At the r²SCAN+rVV10 level, a free-standing (110) film of 8 cation layers cut from polar orthorhombic (Pca21) ZrO2 (polar axis c, with 2 H2O taken up on each face per 37 Å² cell) (remark: not checked against measurements; sensitive to the arrangement of H; the k-mesh can miss a band edge) shows an electron affinity (from the bulk band edge, mean of both faces) of 2.29 eV.
According to r²SCAN+rVV10, a free-standing (001) slab of monoclinic (P21/c) HfO2 with 8 cation layers (2 F in place of one O, substitution density 2 per 26 Å² on each surface) (remark: not checked against measurements; the k-mesh can miss a band edge) has an electron affinity (from the bulk band edge, mean of both faces) of 4.93 eV.
At the r²SCAN+rVV10 level, a freestanding (010)-oriented Hf0.5Zr0.5O2 thin film 6 cation layers thick, cut from the ferroelectric orthorhombic Pca2_1 phase (polar axis: c, ordering: alternate Hf and Zr planes, adsorbate loading per face: 2 NH3 per 27 Å²) (remark: not checked against measurements; the lowest empty level may be a vacuum state; sensitive to the arrangement of H; the k-mesh can miss a band edge) shows an electron affinity (mean of both faces) of 0.45 eV and a theoretical band gap (counting any surface states) of 4.13 eV.